formula & space group & method & remark & result \\
\hline
monoclinic GaSr$_2$GeP & P2$_1$/m & r2SCAN+rVV10 & - & magnetic moment per atom 0.00 μ_B/atom \\
tetragonal ZnNi$_2$Sc$_2$ & P4/mbm & DFT (r2SCAN) & - & modulus of elasticity in shear 33 GPa; elastic modulus 90 GPa \\
Lu2ZrO5 & C2/c & DFT (r2SCAN) & - & cell volume per atom 13.8 A^3/atom \\
Cu2GaAlSe4 & I-4 & DFT (r2SCAN) & - & κ$_L$ along a at room temperature (BTE, r2SCAN) 6.78 W/(m·K); phonon thermal conductivity along b at room temperature from r²SCAN Boltzmann transport calculations 6.78 W/(m·K); r2SCAN BTE lattice thermal conductivity along c at room temperature 6.80 W/(m·K); phonon mean free path at 50% cumulative lattice thermal conductivity at room temperature (BTE, r2SCAN) 244.4 nm; isotopically pure average lattice thermal conductivity at room temperature (r2SCAN, BTE) 6.84 W/(m·K); four-phonon scattering rate of heat-carrying phonons normalized to their total rate at room temperature (Boltzmann equation, r2SCAN functional) 14.5 % \\
tetragonal CdCuEr$_2$ & P4/mmm & DFT (r2SCAN) & 4f levels left out & computed band gap E$_g$ 0.00 eV \\
tetragonal InCa$_3$SbO$_7$ & I4mm & hybrid DFT (HSE06) & - & magnetic moment per atom 0.00 μ_B/atom \\
tetragonal NbScGe & I4/mmm & DFT-PBEsol & - & magnetic moment per atom 0.00 μ_B/atom \\
orthorhombic GaSm$_3$O$_6$ & Cmc2$_1$ & hybrid DFT (HSE06) & 4f levels left out & computed E$_g$ (direct) 5.47 eV; computed band gap with SOC 5.31 eV \\